Calculations on the recoil ejection of Se from the surface of monolayer WSe2 (50° off-normal (outward) kick at a random open azimuth to the topmost Se with 3 Se-W bonds to the surface, 7.022 eV, one trajectory, 1.51 nm² cell, 0 K) with r2SCAN molecular dynamics yield a perpendicular kinetic energy E_⊥ of Se at 271.16 fs of 0.36 eV.